Simulation summary

When Be$_\text{Ga}$-As$_\text{Ga}$ in zincblende GaAs (F$\bar{4}$3m, No. 216) (charge 0, spin 1/2, about Cs symmetry, nucleus: As with 3 Ga at 2.46 to 2.47 Å and 1 As at 2.58 Å, with the most spin) is calculated with PBEsol on HSE06 geometries (remark: the isotropic part lacks core polarization; in a test radical the isotropic part was over 25% off the all-electron value), the isotropic hyperfine coupling to arsenic-75 is 203 MHz and the axial component T of the As-75 hyperfine tensor (A∥ = a$_{iso}$ + 2T) is 54.4 MHz.
We ran r2SCAN on Mo-for-Ru substitution at the CSL interface of RuAl(110) and 3C-SiC(111) (Si-terminated) (1.64 nm² of interface per solute atom, surface cell ratio 13:20, relative rotation 16.1°, residual SiC strain 0.8% / -1.3%) (remark: not checked against measurements; an idealized interface, with no sites tried inside the SiC; the host has moments that may be an artifact) and found that its energy change on moving the solute from a substitutional site in bulk RuAl to the most stable segregation site is -0.52 eV.
We ran LAK on r2SCAN geometries on an O atom (bonded to 2 In and 1 Ga; 2.93 Å from the defect) at interstitial H (charge -1; as H on metal; nearest metals Ga at 1.7 Å, In at 1.8 Å, Ga at 2.7 Å, In at 3.1 Å and Ga at 3.3 Å) in amorphous In-Ga oxide (In:Ga = 1:1) (remark: such values missed their lab check; a learned potential made the glass; usually not the lowest form at this charge; includes a lasting rearrangement of the glass) and found that its ¹⁷O C_Q is 5.50 MHz.
We ran PBEsol on r2SCAN geometries on Sb$_\text{Al}$ in Al$_{2}$Cu (I4/mcm, No. 140) (remark: not checked against measurements) and found that its heat of solution of antimony (references: bulk Sb and bulk Al) is 0.67 eV.
When v$_\text{Ge}$-Sb$_\text{Ge}$ in diamond-cubic Ge (at the measured lattice, charge -1, spin 1, about C3v symmetry, nucleus: Ge with 4 Ge at 2.45 to 2.46 Å, 4.24 Å from the atom with the most spin, mean of 3 alike) is calculated with PBEsol on HSE06 geometries (remark: the ground state is unsure; probably depends on the cell's size), the Voronoi spin population of the atom is 0.021 electrons.
When a Si atom (bonded to 4 F, and to O of the surface) of intact adsorbed SiF4 on bare m-HfO$_{2}$($\bar{1}$11) surface (areal coverage of 0.76 per square nanometer) is calculated with r2SCAN+rVV10 (remark: at best metastable, as a reacted form is lower), the minimum Si–F bond length is 1.58 Å, the longest Si–F bond length is 1.80 Å, the adsorbate–substrate bond distance d(Si–O) is 1.64 Å and the vertical position with respect to the top non-H surface atom prior to adsorption is 1.3 Å.
When Au on Ga's site in β-Ga2O3 (C2/m) (charge -1, spin 1/2, on the Ga site with 6 O at a mean 2.00 Å, about C1 symmetry, nucleus: Ga with 6 O at 1.94 to 2.10 Å, 3.16 Å from the atom with the most spin) is calculated with HSE06 (remark: the isotropic part lacks core polarization), the ⁶⁹Ga isotropic hyperfine coupling is -20.2 MHz and the axial hyperfine coupling constant b of ⁶⁹Ga (with A∥ = a + 2b) is -0.28 MHz.
When the reaction 1/2 F2(g) → F(surface) on Ag(111) surface carrying 1.2 adsorbed fluorine atoms per nm², with no termination before adsorption (surface area of 0.86 nm² per cell) is calculated with rev-vdW-DF2//r2SCAN+rVV10 (remark: r2SCAN+rVV10 missed its lab check), the mean differential reaction energy over the range from zero to this coverage is -2.55 eV.
We ran harmonic transition-state theory on r2SCAN+rVV10//rev-vdW-DF2 on the reaction Co(Me-amd)2* → Co(CH3NC(CH3)NCH2)(Me-amd)* + H* on Co/Si-terminated CoSi(100) precovered with 6.4 Cl per nm² (1.56 nm² cell, Me-amd: N,N'-dimethylacetamidinate) (remark: the same calculation in rev-vdW-DF2 missed its lab check on clean surfaces' barriers; the barrier may be far too high, as the path may not begin at the reactant's lowest pose; the surface itself rearranges; the layer rearranges into a higher form than its reference, and a lower one may exist; the barrier may be too low, as DFT didn't follow the whole path; the slab's lower magnetic state isn't used; may be too fast, as any rise to the separated fragments isn't counted; may be bound too weakly, as this method favours another spin) and found that its common logarithm of the reaction probability per surface collision from the gas phase at 300 °C, layer blocking not included is 0.0.
When the reaction MoCp2Cl2* → MoCp2Cl* + Cl* on Mo(110) precovered with 11.4 H per nm² (1.75 nm² cell) is calculated with harmonic transition-state theory on rev-vdW-DF2 (remark: this method missed its lab check on clean surfaces' barriers; an adsorbed state may be short-lived; may be too fast, as any rise to the separated fragments isn't counted), the decadic logarithm of the forward rate coefficient in s⁻¹ at 200 °C is 12.4, the decadic logarithm of the forward rate coefficient in s⁻¹ at 300 °C is 12.5 and the decadic logarithm of the forward rate coefficient in s⁻¹ at 400 °C is 12.5.
We ran r2SCAN on F$_\text{i}$-Ga$_\text{Zr}$ in baddeleyite (ZrO$_{2}$) (minimum-energy configuration at every charge state) (remark: not checked against measurements) and found that its lowest eigenvalue of the elastic dipole tensor in charge state 0 (positive for lattice expansion) is -8.9 eV, its median of the three elastic dipole tensor eigenvalues for the defect with charge 0 (positive when the crystal tends to expand) is 3.8 eV and its P$_{1}$ in the 0 charge state (elastic dipole principal values ordered P$_{1}$ ≥ P$_{2}$ ≥ P$_{3}$, positive for dilatation of the crystal) is 12.4 eV.
We ran LC-ωPBE-D3(BJ)/SMD//B3LYP-D4 on the Ti-O cleavage reaction in the wet etch of Ti silicate by aqueous OH⁻ (model cluster Ti(OH)$_{3}$-OSi(OH)$_{3}$) (3 additional explicit water molecules, 1 M etchant, hydrolysis) (remark: this method missed its lab check; the change with temperature is unreliable; the vibrations don't confirm a saddle; the metal has fewer neighbors than in many solids, so may react far more easily than its film; the metal may hold too few waters; ωB97M-V's barriers on metals are below measured ones; forms with a further bridge, which can be much lower, were left out) and found that its base-10 logarithm of the per-bond Eyring rate in s⁻¹ at 80 °C and an etchant concentration of 1 mol L⁻¹ is 7.9.
We ran r2SCAN on a Zn atom (bonded to 4 O and 1 H; to 5 O without the defect; 2.15 Å from the defect) at an O vacancy holding one H (charge -1; as H on metal; the missing O was bonded to 1 In and 3 Zn; nearest metals Zn at 2.0 Å, Zn at 2.2 Å, In at 2.2 Å, Zn at 2.4 Å and Zn at 3.2 Å) in amorphous phase of In-Ga-Zn-O with 2:1:3 cation stoichiometry (remark: not checked against measurements; a learned potential made the glass; it may ionize in a larger cell; metals trap two of the electrons, and in HSE06 such forms are almost never as stable as charge +1; without the cell's charged background, about 0.2 eV higher per unit of positive charge; with the core hole its sign may differ) and found that its ΔE$_{B}$(Zn 1s, initial state) with respect to the pristine-film Zn average is 0.41 eV and its initial-state chemical shift of the Zn 1s XPS binding energy from the same atom's defect-free value is 0.46 eV.
When a germanium vacancy close to the Ge(001)/GeO$_{2}$ interface (d = 0.1 Å from interface 2 into a-GeO$_{2}$, first shell 1 Ge / 3 O) is calculated with HISS (remark: one site in one model; the defect moves or rebonds away from this site; includes a wider rearrangement of the stack; the carrier is trapped on other atoms nearby; not converged with the cell's size; the same calculation in HSE06 missed its lab check), the effective correlation energy U_eff at charge state 0 is 3.13 eV.
We ran r2SCAN+rVV10//rev-vdW-DF2 on CH$_{3}$C(O)CHCHCHCH* + O* -> CH$_{2}$C(O)CHCHCHCH* + OH* on Pt (111) (remark: not checked against measurements) and found that its reaction energy at infinite separation of the adsorbed species is -0.07 eV.
When a random atom in In$_{2}$O$_{3}$ in the amorphous phase (defect-free) is calculated with LAK ΔSCF on r2SCAN geometries (remark: not checked against measurements; a learned potential made the glass), the ΔBE(O 1s) relative to the O mean in the defect-free film (max of 56 sites) is 0.78 eV, the 1-standard-deviation spread of the O 1s XPS chemical shift over 56 sites is 0.34 eV, the site-averaged O 1s CLS in 3-fold indium coordination (19 sites, site BE minus mean O BE in the defect-free film) is -0.25 eV and the site-averaged O 1s CLS in 4-fold indium coordination (37 sites, site BE minus mean O BE in the defect-free film) is 0.16 eV.
When NH2 adsorbed on bare rutile SnO2(110) (coverage 0.78 per nm², intact) is calculated with r2SCAN+rVV10 (remark: not checked against measurements; depends on the slab's thickness), the adsorption energy, negative when adsorption is favourable is -1.70 eV.
We ran HSE06 on N$_\text{B}$-Mg$_\text{B}$ in hexagonal BN (at the measured lattice, charge +2, spin 1/2, about C1 symmetry, nucleus: N with 3 B at 1.44 to 1.46 Å, 2.41 Å from the atom with the most spin) and found that its smallest-magnitude principal value of the ¹⁴N hyperfine tensor is 4.36 MHz, its intermediate-magnitude principal value of the ¹⁴N hyperfine tensor is 4.66 MHz, its ¹⁴N HFC tensor principal value of greatest magnitude is 13.0 MHz and its core polarisation term of the ¹⁴N isotropic HFCC is -2.66 MHz.
We ran r2SCAN+rVV10 on a free-standing wurtzite (P6_3mc) ZnO(10$\bar{1}$0) slab with 6 cation layers (2×1 cell, bare, 1 In on Zn sites and 1 N on O sites per 34 Å² cell, dopants in the outermost cation layer) (remark: not checked against measurements) and found that its mean change on doping in the bond vectors of cation layer 1, counted from the face near the dopants is 0.12 Å, its mean change on doping in the bond vectors of cation layer 2, counted from the face near the dopants is 0.05 Å, its mean change on doping in the bond vectors of cation layer 3, counted from the face near the dopants is 0.01 Å, its mean change on doping in the bond vectors of cation layer 4, counted from the face near the dopants is 0.00 Å, its mean change on doping in the bond vectors of cation layer 5, counted from the face near the dopants is 0.00 Å and its mean change on doping in the bond vectors of cation layer 6, counted from the face near the dopants is 0.00 Å.
We ran r2SCAN+rVV10 on the polar Pca2₁ phase of HfO$_{2}$ with 6.25 cat.% Y and H on 3.12% of anion sites (0 GPa, Hf$_{30}$Y$_{2}$O$_{62}$H$_{2}$ quasirandom supercell, single configuration) and found that its effective coordination number of yttrium is 6.9, its average length of bonds to Y is 2.252 Å, its effective coordination number of hafnium is 6.8, its average length of bonds to Hf is 2.129 Å, its effective coordination number of oxygen is 3.4 and its average length of bonds to O is 2.133 Å.
When O$_\text{i}$ in TiRu (Pm$\bar{3}$m, No. 221) (energetically preferred site, O with 2 Ru and 4 Ti neighbors, referenced to O$_{2}$ gas) is calculated with r2SCAN (remark: not checked against measurements), the solution energy without ZPE correction is -1.57 eV and the ZPE-corrected solution energy is -1.53 eV.
We ran HSE06 on B$_\text{C}$-B$_\text{C}$ in cubic diamond (C) (charge -1, spin 1/2, about D3d symmetry, nucleus: C with 4 C at 1.54 to 1.55 Å, 2.85 Å from the atom with the most spin, mean of 6 alike) and found that its principal ¹³C hyperfine coupling constant of smallest magnitude is -1.30 MHz, its ¹³C hyperfine tensor eigenvalue with the second-largest absolute value is -2.22 MHz, its largest-magnitude principal value of the ¹³C hyperfine tensor is -2.41 MHz and its core spin-polarisation contribution to the ¹³C Fermi contact term is 0.17 MHz.
When an O atom (neighbours Ga at 1.83 Å (which has 4 O), Ga at 1.91 Å (5 O), Zn at 1.91 Å (4 O); 1.79 Å from the defect) at an O vacancy (charge +2; the missing O was bonded to 1 In, 1 Ga and 1 Zn; nearest metals Zn at 1.7 Å, Ga at 1.9 Å, In at 2.3 Å, Ga at 3.5 Å and Ga at 3.8 Å) in amorphous phase of In-Ga-Zn-O with 2:3:1 cation stoichiometry is calculated with r2SCAN (remark: not checked against measurements; a learned potential made the glass; without the cell's charged background, about 0.2 eV higher per unit of positive charge; with the core hole its sign may differ), the ΔE$_{B}$(O 1s, initial state) with respect to the pristine-film O average is 0.34 eV and the initial-state chemical shift of the O 1s XPS binding energy from the same atom's defect-free value is 1.15 eV.
We ran r2SCAN+rVV10//rev-vdW-DF2 on bond cleavage in HCHO* yielding CH$_{2}$* and O* on the (111) facet of Rh after preadsorption of 1.9 C5H4Et per nm² (in-plane cell area 1.57 nm²) (remark: the same calculation in rev-vdW-DF2 missed its lab check on clean surfaces' barriers; the slab's lower magnetic state isn't used; the clean surface's cell may differ in width) and found that its transition-state energy relative to that on the clean surface, both referenced to the gas phase is 0.11 eV.
We ran PBEsol on r2SCAN geometries on beryllium diffusion via vacancies in Ti$_{2}$CN (I4$_{1}$/amd, No. 141) (ordered compound, not a random alloy, X_Ti–V_Ti pair (X = migrating atom)) (remark: the same calculation in r2SCAN missed its lab check; diffusion in real samples may be far faster) and found that its equilibrium-vacancy diffusion activation energy with μ_Ti set to bulk Ti is 9.61 eV.
We ran r2SCAN+rVV10 on one H2 molecule in La$_{2}$Si$_{2}$O$_{7}$ glass (at one cell's bottleneck, in a ring of 2 La, 3 Si and 5 O atoms, centred 0.85 Å from the nearest atom of the undisturbed glass, closest contact H to O 2.03 Å, at the transition state) (remark: a learned potential made the glass; bonds of the glass change) and found that its net charge of the molecule from Bader analysis is -0.01 e, its molecular bond length d is 0.756 Å, its maximum atomic displacement of the glass is 1.86 Å, its strain energy of the glass network is 0.79 eV and its strain energy remaining after removal of the gas is 0.12 eV.
When a Ga atom (with a share of the trapped electrons; neighbours O at 1.87, 1.97 and 2.01 Å; nearest metal Zn at 2.47 Å; 4.79 Å from the defect) at interstitial H (charge -1; as a hydroxyl; nearest metals Ga at 2.3 Å, Zn at 2.6 Å, In at 2.7 Å, Ga at 2.8 Å and In at 2.8 Å) in amorphous phase of In-Ga-Zn-O with 3:1:2 cation stoichiometry is calculated with HSE06 on r2SCAN geometries (remark: such values missed their lab check; a learned potential made the glass; it may ionize in a larger cell; metals trap two of the electrons, and in HSE06 such forms are almost never as stable as charge +1), the C_Q (e²qQ/h) of ⁷¹Ga is -29.1 MHz and the EFG asymmetry parameter η is 0.39.
When Os$_\text{N}$ in Nb$_{2}$N (P$\bar{3}$1m, No. 162) (most stable of the symmetry-inequivalent sites, chemical-potential limits from the pure elements or the onset of spontaneous vacancies, other compounds neglected) is calculated with PBEsol on r2SCAN geometries (remark: not checked against measurements), the dissolution energy of Os from bulk Os (Nb-rich) is 4.66 eV and the dissolution energy of Os from bulk Os (N-rich) is 7.87 eV.
When the reaction Ru(EtCp)2* → Ru(cyclo[C(CHCH3)CHCHCHCH])(EtCp)* + H* on Ru(0001) precovered with 3.8 CO per nm² (1.59 nm² cell) is calculated with harmonic transition-state theory on r2SCAN+rVV10//rev-vdW-DF2 (remark: the same calculation in rev-vdW-DF2 missed its lab check on clean surfaces' barriers; any barrier to entering the layer is left out; may be too fast, as any rise to the separated fragments isn't counted), the common logarithm of the reaction probability per surface collision from the gas phase at 300 °C, layer blocking not included is 0.0.
We ran PBEsol on Al3Sc (Pm-3m) (L12 structure, in compression along [100], other stresses relaxed) and found that its σ$_{true}$ (compression positive) at compressive strain ε = 11% is 18.1 GPa, its σ$_{true}$ (compression positive) at compressive strain ε = 11.5% is 18.2 GPa, its σ$_{true}$ (compression positive) at compressive strain ε = 11.7% is 17.9 GPa, its σ$_{true}$ (compression positive) at compressive strain ε = 12% is 17.2 GPa and its σ$_{true}$ (compression positive) at compressive strain ε = 14% is 11.8 GPa.
When F$_\text{i}$-Ge$_\text{Ga}$ in wurtzite GaN (charge +1, spin 1/2, about C1 symmetry, nucleus: N with 3 Ga at 1.89 to 1.95 Å and 1 F at 2.15 Å, with the most spin) is calculated with PBEsol on HSE06 geometries (remark: this charge is never the stable one), the isotropic ¹⁴N hfcc is 23.9 MHz, the axial part b of the ¹⁴N hyperfine interaction (A∥ = a$_{iso}$ + 2b) is 34.2 MHz, the ¹⁴N NQCC is 3.30 MHz and the Voronoi spin population of the atom is 0.709 electrons.
We ran r2SCAN+rVV10 on rescaled rev-vdW-DF2 geometries on inward migration of C at the ScSi(010) surface with Sc termination (axes c < a < b, 1.7 C atoms/nm², from the most stable surface site to the most stable site within 2.15 Å below the surface) (remark: not checked against measurements; run without spin, though it may be magnetic) and found that its ZPE-uncorrected overall barrier is 0.79 eV.